First-principles data

[PBE] orthorhombic BaSrF₂Cl₂ [No. 74], +1.5% uniaxial strain parallel to [001]: mean atomic volume = 22.6 Å3/atom
[PBEsol] orthorhombic ordered Sn₀.₅Ge₀.₅O₂ [No. 65], +1.5% uniaxial strain parallel to [001]: mean atomic volume = 10.8 Å3/atom
[LDA] indium monophosphide (InP), +2.4% shear deformation between [110] and [001]: computed band gap = 0.37 eV [experiment: unstrained InP (F-43m): band gap 1.35 eV (300 K)]
[PBE] cubic thallium hexachlorostannate (Tl₂SnCl₆) [No. 225] (remark: doubtful): hole effective mass (harmonic mean over directions) = 1.815 m_0
[LDA] monoclinic Si₂CO₆ [No. 5], uniaxial [010] strain of +2.4%, laterally clamped: average nearest-neighbour interatomic distance = 1.482 Å, minimum first-shell coordination distance d_min of Si = 1.609 Å, longest Si–neighbour distance in the first coordination sphere = 1.640 Å
[PBEsol] rhombohedral CoNi₃Si₄ [No. 146]: a = 6.291 Å, unit-cell parameter c = 7.646 Å, density = 6.602 g/cm3, average nearest-neighbour interatomic distance = 2.330 Å, minimum first-shell coordination distance d_min of Co = 2.299 Å, longest Co–neighbour distance in the first coordination sphere = 2.393 Å
[PBE] trigonal PdNiGe [No. 156]: heat of formation = -0.30 eV per atom
[PBE] Mg5STe4 [R3m]: hole effective mass (harmonic mean over directions) = 0.479 m_0
[PBEsol] monoclinic strontium aluminum tantalate (Sr₂AlTaO₆) [No. 12]: minimum first-shell coordination distance d_min of Ta = 1.980 Å, longest Ta–neighbour distance in the first coordination sphere = 1.980 Å
[PBEsol] tetragonal NiRu [No. 123]: Debye characteristic temperature from elastic data = 506.0 K
[optB88-vdW] Cd2AsBr [P3m1]: lowest optical phonon frequency at Γ (imaginary shown as negative) = 28.57 cm⁻¹
[r2SCAN] CsLi3S2 [P-3m1], +2% biaxial strain in the (0001) plane, other dimensions held: computed direct gap Eg,dir = 3.254 eV
[HSE06@PBE] 3R-MoSSe [No. 160], -2% isotropic strain within the (0001) plane: computed direct gap Eg,dir = 2.370 eV
[HSE03] MgB2TiO6 [R-3]: computed direct gap Eg,dir = 4.435 eV
[HSE06] monoclinic SnCO₄ [No. 5], under 7.5 GPa pressure: computed direct gap Eg,dir = 2.873 eV
[PBEsol] orthorhombic InGaNSb [No. 26]: mean atomic volume = 21.0 Å3/atom
[PBEsol+D3(BJ)] LiLaSn2O6 [Fm-3m] (remark: doubtful): hole effective mass (harmonic mean over directions) = 1.203 m_0
[GLLB-SC] trigonal Cd₂ZnCl₆ [No. 164]: computed direct gap Eg,dir = 6.117 eV
[EAM (force field)] orthorhombic FeCoPdAu [No. 47]: mean atomic volume = 13.7 Å3/atom
[PET-MAD-S 1.6 (machine-learned potential)] Hg2AsI [R-3m]: mean atomic volume = 27.7 Å3/atom
[PBEsol] PbAl2HfO6 [P4/mmm], at 4 GPa: electron effective mass m* = 0.48 m_0
[PBEsol] cubic lead(II) zirconate: heat of formation = -2.49 eV per atom
[PET-MAD-S 1.6 (machine-learned potential)] trigonal ordered Ta₀.₅Nb₀.₅N [No. 156]: second-order elastic constant C44 = 44.81 GPa, Poisson's ratio (Voigt–Reuss–Hill average) = 0.379, polycrystalline longitudinal elastic wave velocity vl = 5.780 km s⁻¹, transverse acoustic velocity vT in polycrystalline form = 2.551 km s⁻¹, Debye characteristic temperature from elastic data = 365.0 K
[PBEsol] monoclinic Cs₂PdI₂F₄ [No. 12], -0.5% uniaxial strain parallel to [010] (remark: doubtful: the cell may not be fully relaxed): computed direct gap Eg,dir = 0.596 eV
[r2SCAN] monoclinic Nb₃AsP₂ [No. 5], -1.6% isotropic strain within the (001) plane: E_strain = 12.17 meV atom⁻¹, ⟨σ∥⟩ (tension positive) = -7.389 GPa
[PBEsol] monoclinic ordered W₀.₅Mo₀.₅N [No. 9], +0.5% isotropic strain within the (010) plane: mean atomic volume = 10.0 Å3/atom
[PET-OMAD-S (machine-learned potential)] tetragonal diplatinum silicide, +0.5% isotropic strain within the (001) plane: lowest optical phonon frequency at Γ (imaginary shown as negative) = 157.4 cm⁻¹
[PBE] tetragonal RuCuAl₄ [No. 129], +2% biaxial strain parallel to (001), zero out-of-plane strain: average nearest-neighbour interatomic distance = 2.552 Å, minimum first-shell coordination distance d_min of Cu = 2.541 Å, longest Cu–neighbour distance in the first coordination sphere = 2.591 Å
[MACE-MPA-0 (machine-learned potential)] tetragonal InAl₂F₉ [No. 123], under 6 GPa pressure: mean atomic volume = 13.8 Å3/atom
[PBEsol] LuAgNb4O12 [P-1]: computed band gap = 2.29 eV
[PBEsol] trigonal Cu₃Se₂Te [No. 156], +2% isotropic strain within the (0001) plane: a = 4.040 Å, unit-cell parameter c = 17.70 Å, density = 6.321 g/cm3, average nearest-neighbour interatomic distance = 2.442 Å, minimum first-shell coordination distance d_min of Te = 2.516 Å, longest Te–neighbour distance in the first coordination sphere = 2.635 Å
[PBE+D3(BJ)] trigonal SnZrS₄ [No. 164]: density = 4.231 g/cm3, average nearest-neighbour interatomic distance = 2.569 Å, a = 3.650 Å, unit-cell parameter c = 11.50 Å, Zr-site bond length averaged over the 6 nearest neighbours = 2.561 Å